DFT results

## Mg2Zr4CN [P-3m1]
r²SCAN results
mean density of states in a window of roughly ±0.4 eV centred on EF: 0.613 states/eV per atom

## Ti3Ir2Pd [P4/mmm], neutral Pd-on-Ir antisite, 24-atom cell
SOGGA11 results
mean density of states in a window of roughly ±0.4 eV centred on EF: 1.115 states/eV per atom